Crystal & Symmetry & Case & Functional & Near-Fermi-level density of states (DOS, window half-width ≈ 0.4 eV) [states/eV per atom] \\
\hline
La$_{2}$RhZn$_{3}$ & Pmm2 & substitutional Pt impurity at the Rh site, 1 in 4 & optB88-vdW & 0.742 \\